First-principles data

crystal & space group & system & method & remark & energy of substitution [eV] \\
\hline
cubic Sr2ZrAlO6 & Fm-3m, #225 & Ti_Zr, 1 in 4 & HSE06 & doubtful: the cells may be in different spin or electronic states, so their differences needn't come from the stated change & -0.1 \\
AlB2-type YB2 & P6/mmm & Ti substituting for Y, 1 in 8 & r²SCAN & - & -0.4 \\